Calculated properties

Task: estimate the r²SCAN result for SrCaSi in #62 (treated as non-magnetic).
Answer: E_form -0.5 eV per atom